DFT results

Compound & Space group & Case & Functional & Remark & Result \\
\hline
ordered In₀.₅Ga₀.₅Se & P3m1, no. 156 & - & r2SCAN+D3(BJ) & - & theoretical minimum direct band gap 0.896 eV \\
ZnCdMgS₃ & Cm, no. 8 & Ga replacing Cd, x_Ga = 16.7% & PBEsol & doubtful: the moment doesn't fit the electron count, so bands are partly filled on this k-mesh & cell spin magnetic moment 0.889 μ_B; maximum spin magnetic moment on a single atom 0.208 μ_B \\
(100)-oriented Hg₃STe₂ surface & Cmc2₁, no. 36 & film thickness 6.7 Å & HSE06 & - & theoretical minimum direct band gap 1.872 eV \\
(112̄0)-oriented ordered Hg₀.₂Zn₀.₈Te surface & R3m, no. 160 & film thickness 8.7 Å & HSE06 & - & IP 5.65 eV \\
ZrTiB & Cm & - & SevenNet-l3i5 (machine-learned potential) & - & Voigt–Reuss–Hill shear modulus 47.85 GPa; polycrystalline Young's modulus (Hill) 128.2 GPa; maximum zone-centre vibrational frequency of the computational cell 673.0 1/cm; excess enthalpy over a mechanical mixture of C2/m Zr₂B and C2/m Ti₂B 41.40 meV atom⁻¹; Hill-averaged Poisson ratio 0.339; longitudinal acoustic velocity (polycrystalline average) 5.974 km s⁻¹ \\
(101̄0)-oriented ordered PbSnSe₀.₅Te₁.₅ surface & R3̄m, no. 166 & film thickness 3.8 Å & HSE12 & - & IP 4.52 eV \\
MoW₂ZrSe₃S₅ & Pm, no. 6 & - & rev-vdW-DF2 & - & reflectivity at 589 nm 37.47 %; index of refraction at 589 nm 4.020; index of refraction at 193 nm 1.816; 193 nm extinction coefficient 2.211 \\
ScTiO & P4/nmm & (110) surface, 6.6 Å film & LDA & - & average DOS within approximately ±0.2 eV of the Fermi level 0.891 states/eV per atom \\
(110)-oriented CoCaTeO₅ surface & C2/c, no. 15 & film thickness 10.1 Å & r2SCAN & - & electron affinity χ 3.74 eV \\
(100)-oriented RbO₄Br surface & Pnma, no. 62 & film thickness 4.7 Å & HSE06 & - & average nearest-neighbor distance ⟨dNN⟩ 1.839 Å; geometric slab thickness excluding atomic radii 4.478 Å; shortest interatomic distance 1.603 Å \\
AlPd₆La₂ & P3̄m1, no. 164 & - & r2SCAN & - & lattice constant a 5.781 Å; c lattice constant 5.913 Å; D_calc 9.152 g cm⁻³; average nearest-neighbor distance ⟨dNN⟩ 2.594 Å; mean Pd NN distance 2.489 Å \\
wurtzite-derived BeSiN₂ & - & Pt replacing Si, 1-in-8 replacement & HSE06 & - & theoretical largest energy gap near the Fermi level 2.929 eV; theoretical gap between the highest occupied and lowest unoccupied levels 1.596 eV \\